DFT results

According to scalar-relativistic CCSD(T), a free pair of neutral manganese and technetium atoms (lowest-energy state found, with respect to the isolated atoms) (remark: not checked against measurements; less sure, as one determinant describes the pair poorly) has a V(r = 1.4 Å) of 9.597 eV, a V(r = 1.5 Å) of 4.886 eV, a V(r = 1.6 Å) of 2.306 eV, a V(r = 1.8 Å) of 1.394 eV and a V(r = 2 Å) of 0.668 eV.
According to scalar-relativistic Hartree-Fock, an isolated pair of neutral Br and Zr atoms (lowest electronic state found, relative to the separate atoms) (remark: not checked against measurements) has a V(r = 0.7 Å) of 682.3 eV, a V(r = 0.8 Å) of 426.5 eV, a V(r = 0.9 Å) of 279.1 eV, a V(r = 1 Å) of 186.4 eV, a V(r = 1.1 Å) of 125.8 eV and a V(r = 1.2 Å) of 84.99 eV.
At the scalar-relativistic CCSD(T) level, a free pair of neutral oxygen and hafnium atoms (lowest-energy state found, with respect to the isolated atoms) (remark: not checked against measurements; lacks spin-orbit coupling, which matters here) shows a V(r = 0.8 Å) of 141.3 eV, a V(r = 0.9 Å) of 78.87 eV, a V(r = 1 Å) of 43.62 eV, a V(r = 1.1 Å) of 22.27 eV, a V(r = 1.2 Å) of 9.187 eV and a V(r = 1.3 Å) of 1.065 eV.
At the scalar-relativistic ωB97M-V level, a free pair of neutral chromium and rhodium atoms (lowest-energy state found, with respect to the isolated atoms) (remark: not checked against measurements) shows a V(r = 1.2 Å) of 36.38 eV, a V(r = 1.3 Å) of 20.58 eV, a V(r = 1.4 Å) of 11.29 eV, a V(r = 1.5 Å) of 5.980 eV, a V(r = 1.6 Å) of 2.679 eV and a V(r = 1.8 Å) of -0.336 eV.
According to scalar-relativistic MP2, a free pair of neutral aluminum and copper atoms (lowest-energy state found, with respect to the isolated atoms) (remark: not checked against measurements) has a V(r = 0.5 Å) of 744.0 eV, a V(r = 0.6 Å) of 430.6 eV, a V(r = 0.7 Å) of 259.1 eV, a V(r = 0.8 Å) of 152.3 eV, a V(r = 0.9 Å) of 89.78 eV and a V(r = 1 Å) of 54.55 eV.
At the scalar-relativistic LDA level, an isolated pair of neutral C and La atoms (lowest electronic state found, relative to the separate atoms) (remark: not checked against measurements) shows a V(r = 0.45 Å) of 924.2 eV, a V(r = 0.5 Å) of 680.9 eV, a V(r = 0.6 Å) of 385.5 eV, a V(r = 0.7 Å) of 231.1 eV, a V(r = 0.8 Å) of 143.4 eV and a V(r = 0.9 Å) of 88.42 eV.
According to scalar-relativistic PBE0, a free pair of neutral neon and manganese atoms (lowest-energy state found, with respect to the isolated atoms) (remark: not checked against measurements) has a V(r = 1.5 Å) of 5.310 eV, a V(r = 1.6 Å) of 3.552 eV, a V(r = 1.8 Å) of 1.749 eV, a V(r = 2 Å) of 0.972 eV, a V(r = 2.2 Å) of 0.581 eV and a V(r = 2.4 Å) of 0.354 eV.
According to scalar-relativistic r2SCAN, an isolated pair of neutral Li and Cr atoms (lowest electronic state found, relative to the separate atoms) (remark: not checked against measurements) has a V(r = 0.07 Å) of 9108.7 eV, a V(r = 0.1 Å) of 5382.8 eV, a V(r = 0.125 Å) of 3792.6 eV, a V(r = 0.15 Å) of 2810.2 eV, a V(r = 0.2 Å) of 1679.9 eV and a V(r = 0.25 Å) of 1064.8 eV.
At the scalar-relativistic LDA level, a free pair of neutral lanthanum and platinum atoms (lowest-energy state found, with respect to the isolated atoms) (remark: not checked against measurements; lacks spin-orbit coupling, which matters here) shows a V(r = 1.2 Å) of 119.6 eV, a V(r = 1.3 Å) of 72.02 eV, a V(r = 1.4 Å) of 42.15 eV, a V(r = 1.5 Å) of 23.21 eV, a V(r = 1.6 Å) of 11.07 eV and a V(r = 1.8 Å) of -1.559 eV.
At the scalar-relativistic Hartree-Fock level, an isolated pair of neutral Na and Mn atoms (lowest electronic state found, relative to the separate atoms) (remark: not checked against measurements) shows a V(r = 1 Å) of 60.78 eV, a V(r = 1.1 Å) of 40.73 eV, a V(r = 1.2 Å) of 27.40 eV, a V(r = 1.3 Å) of 18.81 eV, a V(r = 1.4 Å) of 13.39 eV and a V(r = 1.5 Å) of 9.869 eV.
At the scalar-relativistic Hartree-Fock level, a free pair of neutral calcium and niobium atoms (lowest-energy state found, with respect to the isolated atoms) (remark: not checked against measurements) shows a V(r = 1.2 Å) of 60.15 eV, a V(r = 1.3 Å) of 41.40 eV, a V(r = 1.4 Å) of 28.57 eV, a V(r = 1.5 Å) of 19.86 eV, a V(r = 1.6 Å) of 13.96 eV and a V(r = 1.8 Å) of 7.200 eV.
At the scalar-relativistic r2SCAN level, a free pair of neutral helium and nitrogen atoms (lowest-energy state found, with respect to the isolated atoms) (remark: not checked against measurements) shows a V(r = 0.6 Å) of 21.63 eV, a V(r = 0.7 Å) of 12.23 eV, a V(r = 0.8 Å) of 7.716 eV, a V(r = 0.9 Å) of 5.535 eV, a V(r = 1 Å) of 4.456 eV and a V(r = 1.1 Å) of 3.898 eV.
According to scalar-relativistic r2SCAN, a free pair of neutral chromium and strontium atoms (lowest-energy state found, with respect to the isolated atoms) (remark: not checked against measurements) has a V(r = 1.2 Å) of 49.13 eV, a V(r = 1.3 Å) of 31.95 eV, a V(r = 1.4 Å) of 20.90 eV, a V(r = 1.5 Å) of 13.82 eV, a V(r = 1.6 Å) of 9.346 eV and a V(r = 1.8 Å) of 4.550 eV.
According to scalar-relativistic CCSD(T), a free pair of neutral sodium and thallium atoms (lowest-energy state found, with respect to the isolated atoms) (remark: not checked against measurements; lacks spin-orbit coupling, which matters here) has a V(r = 0.9 Å) of 183.0 eV, a V(r = 1 Å) of 119.4 eV, a V(r = 1.1 Å) of 77.20 eV, a V(r = 1.2 Å) of 50.38 eV, a V(r = 1.3 Å) of 33.37 eV and a V(r = 1.4 Å) of 22.48 eV.
At the scalar-relativistic CCSD(T) level, a free pair of neutral potassium and osmium atoms (lowest-energy state found, with respect to the isolated atoms) (remark: not checked against measurements; lacks spin-orbit coupling, which matters here) shows a V(r = 1.6 Å) of 9.820 eV, a V(r = 1.8 Å) of 4.065 eV, a V(r = 2 Å) of 1.692 eV, a V(r = 2.2 Å) of 0.278 eV and a V(r = 2.4 Å) of -0.528 eV.
According to scalar-relativistic MP2, a free pair of neutral nitrogen and silicon atoms (lowest-energy state found, with respect to the isolated atoms) (remark: not checked against measurements) has a V(r = 0.1 Å) of 7483.3 eV, a V(r = 0.125 Å) of 5256.8 eV, a V(r = 0.2 Å) of 2359.9 eV, a V(r = 0.25 Å) of 1541.7 eV, a V(r = 0.3 Å) of 1039.8 eV and a V(r = 0.35 Å) of 717.5 eV.